First-principles data

Hf-V-In compound HfV2In (P4/mmm) / AM05 (remark: not the ground state; doubtful) / atomic volume: 16.8 Å^3/atom
Cr-Mn-Al compound Cr2Mn3Al (P4/mmm), (100) plane strained biaxially by +1.5% / r2SCAN / atomic volume: 11.4 Å^3/atom
nickel boride Ni5B2 (Cmmm) / r2SCAN (remark: doubtful) / atomic volume: 9.1 Å^3/atom
SnSi4O9 (C2), pressurized to 1.5 GPa / r2SCAN / atomic volume: 11.0 Å^3/atom